formula, space group, case, functional, remark, result, lab value
lead magnesium selenide (PbMg4Se5), "Imm2, No. 44", -, DFT-PBEsol, -, frequency of the lowest Γ-point optical mode (negative values denote imaginary frequencies) 25.48 1/cm; mean high-frequency relative permittivity 5.607; long-wavelength refractive index n_∞ averaged over polarisation directions 2.368, -
Cu8Ga intermetallic, "I4/mmm, No. 139", -, DFT-PBEsol, -, frequency of the lowest Γ-point optical mode (negative values denote imaginary frequencies) 141.0 1/cm, -
NbTe2, R3m, -, r²SCAN+rVV10, -, electronic DOS in a window of about ±0.2 eV centered on the Fermi energy 0.940 states/eV per atom; mean magnitude of the group velocity on the Fermi surface 2.589 10⁵ m/s, -
theta-aluminum(III) oxide, "C2/m, No. 12", "-1.5% uniaxial strain along [010], other dimensions held", DFT-r2SCAN, -, frequency of the lowest Γ-point optical mode (negative values denote imaginary frequencies) 193.9 1/cm; mean high-frequency relative permittivity 2.966; long-wavelength refractive index n_∞ averaged over polarisation directions 1.722, "unstrained Al2O3 (phase not stated): electronic permittivity 3.1 (square of refractive index); unstrained Al2O3 (sapphire, R-3c): refractive index 1.768 (single crystal, at 589.29 nm, 298 K)"
scandium aluminum arsenide (ScAl4As5), "I-4, No. 82", -, revTPSS, doubtful, electron band mass 0.55 m_0, -
RbKLiTiOF5, Imm2, -, DFT-PBEsol, -, formation energy -3.08 eV atom⁻¹, -
strontium gold silicide (SrAuSi3), "Fmm2, No. 42", -, optPBE-vdW, -, electronic DOS in a window of about ±0.4 eV centered on the Fermi energy 0.273 states/eV per atom, -
CaYPd6Au4, Immm, -, DFT-r2SCAN, -, crystallographic density D_x 11.44 g/cm³; ⟨d_NN⟩ 2.771 Å; lattice parameter a 5.377 Å; lattice parameter b 9.017 Å; unit-cell parameter c 9.313 Å; average bond length from Ca to its 6 closest atoms 3.116 Å, -
ScNb4Cu intermetallic, "P4/mmm, No. 123", -, HSE03, -, computed E_g 0.00 eV, -
lanthanum platinum arsenide (LaPt2As2), "I4/mmm, No. 139", -, PET-OMAD-S (machine-learned potential), -, formation energy -0.85 eV atom⁻¹, -
WIr4Al5 intermetallic, "P4/mmm, No. 123", -, DFT-r2SCAN, -, formation energy -0.79 eV atom⁻¹, -
Ga4AlN2Sb3, "R3m, No. 160", -, PET-MAD-S 1.6 (machine-learned potential), -, frequency of the lowest Γ-point optical mode (negative values denote imaginary frequencies) 32.29 1/cm, -